DFT results

When NbSn2PtTe8 [P2/m, no. 10] is calculated with r2SCAN+D3(BJ), the density ρ is 7.182 g cm⁻³, the ⟨dNN⟩ is 2.776 angstrom, the a is 6.093 angstrom, the unit-cell parameter b is 8.085 angstrom, the length of lattice vector c is 7.258 angstrom and the conventional unit cell angle β is 90.43 °.

We ran GGA-PBEsol on Er2CF2 [P-3m1, no. 164] and found that its density ρ is 8.934 g cm⁻³, its ⟨dNN⟩ is 2.360 angstrom, its a is 3.589 angstrom, its length of lattice vector c is 6.408 angstrom and its mean Er-site bond distance (CN = 7) is 2.435 angstrom.

When C4O6 [P2_1/c, no. 14] is calculated with rVV10, the density ρ is 2.147 g cm⁻³, the ⟨dNN⟩ is 1.290 angstrom, the a is 4.726 angstrom, the unit-cell parameter b is 5.833 angstrom, the length of lattice vector c is 9.082 angstrom and the conventional unit cell angle β is 117.1 °.

When RbKHfCl6 [I-4, no. 82] is calculated with r²SCAN, the density ρ is 3.282 g cm⁻³, the ⟨dNN⟩ is 2.653 angstrom, the a is 7.095 angstrom, the length of lattice vector c is 10.37 angstrom and the mean Hf-site bond distance (CN = 6) is 2.454 angstrom.

We ran GGA-PBEsol on In2Ga5 [R-3m, no. 166] and found that its density ρ is 6.631 g cm⁻³, its ⟨dNN⟩ is 2.786 angstrom, its a is 4.447 angstrom, its length of lattice vector c is 25.36 angstrom and its mean first-shell distance ⟨R⟩ for the Ga site is 2.931 angstrom.

We ran r²SCAN on LaScPtPdZn4 [Amm2, no. 38] and found that its density ρ is 8.450 g cm⁻³, its ⟨dNN⟩ is 2.643 angstrom, its a is 7.085 angstrom, its unit-cell parameter b is 4.295 angstrom, its length of lattice vector c is 9.647 angstrom and its mean Pd-site bond distance (CN = 9) is 2.696 angstrom.

When CH3Br [P2_1/c, no. 14] is calculated with rVV10, the density ρ is 2.367 g cm⁻³, the ⟨dNN⟩ is 1.270 angstrom, the unit-cell parameter b is 9.063 angstrom, the length of lattice vector c is 7.490 angstrom, the conventional unit cell angle β is 106.6 ° and the mean first-shell distance ⟨R⟩ for the Br site is 1.982 angstrom.

When Ba2Ni4Zn3Ga [P-4m2] is calculated with r²SCAN, the density ρ is 6.809 g cm⁻³, the ⟨dNN⟩ is 2.617 angstrom, the a is 4.328 angstrom, the length of lattice vector c is 10.10 angstrom and the mean first-shell distance ⟨R⟩ for the Ni site is 2.487 angstrom.